Calculated properties

Compound	Symmetry	Case	Theory	Surface energy [J/m²]
KAsSeO6	No. 149	(11-20)-oriented surface, slab thickness = 7.3 Å	DFT-HSE06	0.50